First-principles data

Formula & Space group & System & Theory & Remark & Result & measured \\
\hline
La$_3$YO$_6$ & P3m1, no. 156 & fluorine-on-oxygen substitution (site 2 of 6), 16.7% F substitution & HSE06 & doubtful: the moment doesn't fit the electron count, so bands are partly filled on this k-mesh & computed widest gap near the Fermi level 3.746 eV; computed gap between filled and empty levels 0.000 eV; net spin moment of the cell 0.874 μB; largest spin moment on one atom 0.300 μB & - \\
MoSeTe & P$\bar{3}$m1, no. 164 & sheet, number of layers: 1 & rev-vdW-DF2 & doubtful & electron affinity 3.6 eV & - \\
CrBr$_3$ (chromic bromide) & - & sheet & PW91 & - & formation energy -1.0 eV/atom & - \\
ZrAl$_3$ (zirconium trialuminide) & C2/m, no. 12 & indium-on-aluminum substitution (site 2 of 3), on 1 of 24 sublattice sites & r²SCAN & - & lattice constant a 5.668 Å; lattice constant b 5.671 Å; lattice constant c 9.117 Å; mean distance from the doped site to its 12 nearest neighbours 2.983 Å; change in volume per atom 1.208 % & - \\
(100) IrSbTe surface & Pca2$_1$, no. 29 & 9.6 Å thick & HSE06@PBE & doubtful: the step to a band edge, which was taken from another method's bands, may not hold here & computed band gap 0.5 eV & - \\
(110) NaCl-type potassium hydride surface & - & 15.9 Å thick & rev-vdW-DF2 & - & ionization energy 3.6 eV & - \\
BaCa$_2$S$_3$ & P$\bar{3}$m1, no. 164 & - & PBEsol & - & lattice constant a 4.149 Å; lattice constant c 10.23 Å; density 3.416 g/cm³; mean distance to the nearest neighbour 2.904 Å; shortest distance between two atoms 2.865 Å & - \\
TaNb2C3 & P2/m & neutral H interstitial, 24-atom cell, from the pure elements & PET-OMat-S (machine-learned potential) & - & formation energy 1.7 eV & - \\
rhombohedral LaAlO3 & R-3c & - & PBE & - & formation energy -3.3 eV/atom & formation enthalpy = -1801.6 kJ/mol (perovskite, 298 K) \\
TiCuAl$_3$ & P3m1, no. 156 & - & EAM (force field) & without LO-TO splitting & highest zone-center phonon frequency 282 cm-1 & - \\
In$_2$AlGa$_3$Sb$_2$As$_4$ & C2, no. 5 & - & PBEsol & - & formation energy -0.2 eV/atom & - \\
Ge & P43212 & (001) surface, 3.6 Å film, hydrogen-capped & PBE & doubtful: the cells may differ in a second way, such as a distortion that only some of them made, so their differences needn't come from the stated change & electron affinity 3.1 eV & - \\
Li$_2$HfO$_3$ (lithium metahafnate) & C2/m, no. 12 & (100) surface plane, 9.3 Å thick & PBEsol & - & electron affinity 2.0 eV & - \\
CuPt-type In$_{0.5}$Al$_{0.5}$P & - & neutral vacancy on the phosphorus sublattice (next to 3 Al and 1 In), 28-atom cell, chemical potentials of the pure elements & PBE+D3(BJ) & doubtful: it includes the strain energy of another functional's geometry & formation energy 3.9 eV & - \\
(11$\bar{2}$0) ScBC surface & P6$_3$/mmc, no. 194 & 8.7 Å thick & PBEsol & - & surface energy 2.6 J/m2 & - \\
quartz (silicon(IV) oxide) & P3$_2$21, no. 154 & (0001) surface plane, 9.2 Å thick & PBEsol & - & ionization energy 8.4 eV & SiO2 (amorphous): ionisation energy = 9.4 eV \\
TaNbO$_5$ & Pmc2$_1$, no. 26 & chlorine-on-oxygen substitution (next to 1 Nb and 2 Ta), on 1 of 20 sublattice sites & PBEsol & - & lattice constant a 3.806 Å; lattice constant b 7.344 Å; lattice constant c 6.413 Å; mean distance from the doped site to its 3 nearest neighbours 2.586 Å; change in volume per atom 4.263 % & - \\
La$_2$HfZrO$_7$ & Imma, no. 74 & - & PBE & - & mean distance from Hf to its 6 nearest neighbours 2.104 Å & - \\
(010) PtPd$_2$Hg surface & C2/m, no. 12 & 4.4 Å thick & MACE-MPA-0 (machine-learned potential) & - & surface energy 1.3 J/m2 & - \\
Zr4S2Se3Te3 & P3m1 & I substituting for Te (site 3 of 3), 1 in 9 & rVV10 & doubtful: the moment doesn't fit the electron count, so bands are partly filled on this k-mesh & net spin moment of the cell 0.796 μB; largest spin moment on one atom 0.101 μB & - \\
Sc$_4$AlGaN$_6$ & Cmmm, no. 65 & - & PET-OMat-S (machine-learned potential) & - & shear modulus (Hill average) 140.3 GPa; Young's modulus (Hill average) 339.1 GPa; highest zone-centre vibration of the computed cell 674.4 cm⁻¹; energy of mixing from Sc2GaN3 and Sc2AlN3 in the I4/mmm structure 1.891 meV/atom; Poisson's ratio (Hill average) 0.208; longitudinal speed of sound in a polycrystal 9.111 km/s & - \\
SnSi$_5$Ge$_6$ & Pmm2, no. 25 & aluminum-on-silicon substitution (site 2 of 3), on 1 of 10 sublattice sites & LAK & - & computed widest gap near the Fermi level 0.800 eV; computed gap between filled and empty levels 0.000 eV & - \\
Hg2SSe & P3m1 & - & PET-OMAD-S (machine-learned potential) & - & elastic constant C44 11.99 GPa; Poisson's ratio (Hill average) 0.382; longitudinal speed of sound in a polycrystal 3.021 km/s; transverse speed of sound in a polycrystal 1.322 km/s; elastic Debye temperature 148.1 K & - \\
Ca$_3$AsCl$_3$ & Pm$\bar{3}$m, no. 221 & neutral vacancy on the chlorine sublattice, 28-atom host supercell & HSE06@PBE & - & computed widest gap near the Fermi level 1.531 eV; computed gap between filled and empty levels 1.069 eV; net spin moment of the cell 1 μB; largest spin moment on one atom 0.022 μB & - \\